Computed values

ordered K3Ta0.5Nb0.5Se8 (space group C2) (-1% biaxial strain in the (001) plane) was studied in GGA-PBE, where its theoretical E_gap equals 0.48 eV.
Within PET-OMat-S (machine-learned potential), MgCuSe2 (space group Pmn21) is found to have a compression modulus of 53 GPa.